Simulation summary

We ran HSE06+D3 on NaCl-type silver iodide and found that its formation enthalpy is -0.3 eV per atom. When AgI (phase not stated) is measured, the formation enthalpy is -61.84 kJ/mol, or -0.3205 eV/atom (298 K).